Calculated properties

At the r2SCAN meta-GGA level, a single interstitial Mn atom in a-Al₂O₃ (in the 0 charge state, mean over the most stable site of each cell) (remark: a learned potential made the glass; an electronic state is unsure) shows a net Bader charge of Mn of 0.51 e and a total magnetisation of 4.5 μ_B.
According to r2SCAN meta-GGA, (100) cleavage through a layer of substitutional Mn on Ti sites in TiN (#225) (areal density of Mn 2.79 per nm² (1 every 4 planar primitive cells), neutral cell, cleaved between layers 2.12 Å apart with Ti and N outermost on each face, Mn on the surface after separation and relaxation) has a Mn Bader charge of 1.33 e, a closest Mn-N contact of 2.17 Å, a z(Mn) − z(topmost host atom) of 0.09 Å and a Mn site moment, m(Mn) of 4.03 μ_B.